{"formula": "intermetallic Ti4CrCu3", "sg": "P4/mmm", "xc": "MVS", "net magnetization [μB/atom]": 0.3}
{"formula": "intermetallic MoMnRuZn", "sg": "F-43m", "xc": "r2SCAN", "net magnetization [μB/atom]": 0.9}
{"formula": "cobalt platinum germanide Co6PtGe4", "sg": "P3m1", "case": "biaxial ε_∥ = -3%, (0001) plane", "xc": "LDA", "net magnetization [μB/atom]": 0.1}
{"formula": "lanthanum samarium iridium selenide LaSm5IrSe2", "sg": "Amm2", "case": "cell parameters taken from LaLu5IrSe2", "xc": "HSE06", "net magnetization [μB/atom]": 3.7}
{"formula": "intermetallic Fe5Pt4Co", "sg": "P4/mmm", "xc": "HSEsol", "net magnetization [μB/atom]": 2.0}
{"formula": "intermetallic Mn2NiIn3", "sg": "P4/mmm", "case": "biaxial ε_∥ = +3%, (110) plane", "xc": "PBEsol", "net magnetization [μB/atom]": 1.0}
{"formula": "CoO (cobaltous oxide)", "sg": "F-43m", "case": "parallel (FM) spin order", "xc": "r2SCAN", "net magnetization [μB/atom]": 1.5}
{"formula": "GdAgOS", "sg": "P4/nmm", "case": "cell parameters taken from GdAgOSe", "xc": "optB86b-vdW+U", "net magnetization [μB/atom]": 1.8}
{"formula": "TiCo6Ge5", "sg": "Cmmm", "xc": "r2SCAN", "net magnetization [μB/atom]": 0.5}
{"formula": "intermetallic UNi4In", "sg": "F-43m", "case": "uniaxial [110] strain of +1.5%, laterally clamped", "xc": "PBEsol", "net magnetization [μB/atom]": 0.1}
{"formula": "intermetallic Fe3Ir", "sg": "P4/mmm", "case": "biaxial ε_∥ = +1.2%, (001) plane", "xc": "LDA", "net magnetization [μB/atom]": 2.1}
{"formula": "nickel cobalt tantalum oxide Ni2CoTaO6", "sg": "R3", "xc": "PBEsol", "net magnetization [μB/atom]": 0.4}
{"formula": "magnesium cobalt sulfide Mg5CoS6", "sg": "C2/m", "xc": "optB88-vdW+SOC", "net magnetization [μB/atom]": 0.2}
{"formula": "titanium manganese telluride TiMnTe4", "sg": "P-3m1", "case": "(0001) biaxial strain, ε_∥ = +3%, ε_⊥ = 0", "xc": "r²SCAN+rVV10", "net magnetization [μB/atom]": 0.5}
{"formula": "intermetallic MnFeCoNi5", "sg": "Amm2", "xc": "optB88-vdW+SOC", "net magnetization [μB/atom]": 1.3}
{"formula": "uranium cobalt phosphide UCoP2", "sg": "I4/mmm", "xc": "LDA", "net magnetization [μB/atom]": 0.2}
{"formula": "hafnium molybdenum selenide Hf2MoSe6", "sg": "C2/m", "xc": "SOGGA", "net magnetization [μB/atom]": 0.2}
{"formula": "intermetallic CoPt7", "sg": "Fm-3m", "xc": "LDA", "net magnetization [μB/atom]": 0.4}
{"formula": "lanthanum iron oxide LaFe3O4", "sg": "Pm-3n", "case": "cell parameters taken from LaAg3O4", "xc": "HSE06", "net magnetization [μB/atom]": 1.4}
{"formula": "intermetallic Cr3Sn", "sg": "Pm-3n", "case": "cell parameters taken from Cr3Al", "xc": "r2SCAN", "net magnetization [μB/atom]": 0.0}
{"formula": "intermetallic RhNi7", "sg": "Fm-3m", "case": "biaxial ε_∥ = -0.8%, (001) plane", "xc": "PBEsol+SOC", "net magnetization [μB/atom]": 0.6}
{"formula": "rubidium cobalt oxide RbCo3O6", "sg": "C2/m", "xc": "PBEsol+SOC", "net magnetization [μB/atom]": 0.2}
{"formula": "strontium manganese phosphide SrMnP", "sg": "P4/nmm", "case": "at 1.5 gigapascals", "xc": "HSE06", "remark": "doubtful: the cell isn't fully relaxed", "net magnetization [μB/atom]": 1.3}
{"formula": "WV3O8", "sg": "P2/m", "xc": "r²SCAN+rVV10", "net magnetization [μB/atom]": 0.3}
{"formula": "B2 ErZn", "sg": "Pm-3m", "case": "on the lattice of YZn", "xc": "PBEsol", "net magnetization [μB/atom]": 1.2}
{"formula": "MnGe4S5", "sg": "I4", "case": "magnetic ordering: ferromagnetic", "xc": "CAM-B3LYP", "net magnetization [μB/atom]": 0.5}
{"formula": "intermetallic Fe5CoNi", "sg": "R3m", "case": "(10-10) biaxial strain, ε_∥ = +4.5%, ε_⊥ = 0", "xc": "PBEsol", "remark": "doubtful: the cells may be in different spin or electronic states, so their differences needn't come from the stated change", "net magnetization [μB/atom]": 1.2}
{"formula": "yttrium manganese nickel arsenide Y2MnNi4As3", "sg": "P-4m2", "case": "cell parameters taken from Y2MnNi4P3", "xc": "r2SCAN", "net magnetization [μB/atom]": 0.4}
{"formula": "intermetallic NbRuCoAl", "sg": "F-43m", "xc": "MS-PBEl", "net magnetization [μB/atom]": 0.2}
{"formula": "niobium tin vanadium sulfide Nb2SnVS8", "sg": "Pmm2", "xc": "rVV10", "remark": "doubtful", "net magnetization [μB/atom]": 0.2}
{"formula": "intermetallic La2DyAg", "sg": "I4/mmm", "xc": "HSE06", "net magnetization [μB/atom]": 1.4}
{"formula": "intermetallic W2Co2Ni3", "sg": "Cmmm", "case": "spiral magnetic structure, 120° turn angle", "xc": "r2SCAN", "net magnetization [μB/atom]": 0.0}